Simulation summary

Cd2HgMgS4 (space group R3m); hybrid DFT (HSE06); theoretical VBM–CBM gap 1.76 eV
zinc-blende CdS (space group No. 216), under uniaxial strain of +2% in the [001] direction; hybrid DFT (HSE06); theoretical VBM–CBM gap 1.87 eV; vs experimental value: unstrained CdS (cubic, F-43m): band gap 2.41 eV
CdGa2S4 (space group No. 111); RS-DDH; theoretical VBM–CBM gap 3.15 eV; vs experimental value: CdGa2S4 (I-4): band gap 3.44 eV (single crystal, photoelectric measurements)
ilmenite-type NaNbO3 (space group R-3); DFT (r2SCAN); theoretical VBM–CBM gap 4.57 eV; vs experimental value: NaNbO3 (orthorhombic perovskite, Pbcm): band gap 3.45 eV